| Formula | Symmetry | System | Method | Remark | Result |
|---|---|---|---|---|---|
| BaO6Sc2Sr2 | No. 139 | (101) facet, 8.0 Å film | r2SCAN+D3(BJ)-ATM | - | E_surf 0.87 J/m2 |
| RuTlF6 | R-3m | (11-20) surface, 15.5 Å film | DFT-PBEsol | - | E_surf 0.06 J/m2 |
| V2Nb3Ta2C7 | R3m | - | DFT-r2SCAN | - | lattice parameter a 3.115 Å; length of lattice vector c 52.85 Å |
| Al4CoPtRu2 | No. 65 | neutral platinum-on-ruthenium antisite (Pt_Ru), 32-atom cell | DFT-PBEsol | - | N(E) within ~0.4 eV of EF 0.325 states/eV per atom; spin polarization near EF 2.01 %; cell spin magnetic moment 1.03 μB; maximum spin magnetic moment on a single atom 0.373 μB |
| AgAuSb2Sn2 | No. 29 | - | DFT-PBEsol | - | formation enthalpy -0.05 eV/atom |
| Ag2Cl6MnPb | No. 148 | neutral chlorine monovacancy (V_Cl), 30-atom cell | DFT-HSE06 | doubtful | theoretical largest eigenvalue gap in the neighborhood of the Fermi level 1.501 eV |
| As4Ru6Y | No. 187 | - | DFT-r2SCAN | - | lattice parameter a 7.126 Å; length of lattice vector c 3.831 Å |
| CsKNaP | P-3m1 | - | DFT (LDA) | - | formation enthalpy -0.42 eV/atom |
| S3SnTeV | No. 156 | neutral native sulfur interstitial (S_i), 24-atom cell | DFT-r2SCAN | - | N(E) within ~0.4 eV of EF 0.304 states/eV per atom; spin polarization near EF 48.06 %; cell spin magnetic moment 7.604 μB; maximum spin magnetic moment on a single atom 1.921 μB |
| SrCuGe | P213 | (001) surface, 9.7 Å film | DFT-PBEsol | - | E_surf 0.90 J/m2 |
| MoNbSe4 | No. 12 | two-dimensional (2D) nanosheet, 3 layers | r2SCAN+D3(BJ) | - | cleaving energy 0.51 J/m2 |
| Al3Co2Ru | No. 123 | - | DFT-HSE06 | - | N(E) within ~0.4 eV of EF 0.233 states/eV per atom |
| NiS6Sr4 | No. 167 | - | B1WC | - | theoretical electronic band gap 1.23 eV |
| Ti3InAl2 | P4/mmm | (110) surface, 8.1 Å film | r2SCAN+D3(BJ)-ATM | - | E_surf 1.86 J/m2 |
| Ga6Mg5Zn | No. 71 | substitutional aluminum on the magnesium site (Al_Mg) (site 1 of 3), 1 in 15 | DFT-r2SCAN | - | lattice parameter a 4.202 Å; unit-cell parameter b 8.077 Å; length of lattice vector c 12.63 Å; average distance from the dopant site to its 12 nearest neighbors 2.901 Å; relative variation of the volume per atom -0.669 % |
| AuNa2O2Rb | No. 58 | substitutional calcium on the sodium site (Ca_Na), 1 in 16 | DFT-PBEsol | - | theoretical largest eigenvalue gap in the neighborhood of the Fermi level 1.979 eV; theoretical energy gap between occupied and unoccupied states 0.000 eV |
| Ir2Rh3 | No. 11 | (010) facet, 3.8 Å film | r2SCAN+SOC | doubtful: it includes the strain energy of another functional's geometry | E_surf 2.81 J/m2 |
| La4Pd2Sn5 | C2/m | Ca substituting for La (15-fold site), 1 in 12 | DFT-r2SCAN | - | substitutional energy 0.67 eV |
| Cr4Ir5V | No. 123 | - | DFT (LDA) | - | N(E) within ~0.4 eV of EF 1.059 states/eV per atom |
| La3NSeTe | No. 11 | - | DFT-r2SCAN | - | V/N 30.9 Å^3/atom |
| O2SnV | No. 166 | (11-20) facet, 6.1 Å film | HSE03 | - | magnetic moment per atom 0.42 μB per atom |
| Hf2CoNi2Si4 | P3m1 | - | DFT-r2SCAN | - | lattice parameter a 3.848 Å; length of lattice vector c 10.57 Å |
| Al2CuIr | No. 225 | neutral copper-on-aluminum antisite (Cu_Al), 32-atom cell | r2SCAN+rVV10+SOC | - | N(E) within ~0.4 eV of EF 0.353 states/eV per atom |
| Co6Ga5Hf | No. 65 | - | PET-OMat-S (machine-learned potential) | - | lowest optical-branch frequency at the BZ center (negative for an imaginary mode) 104.1 1/cm |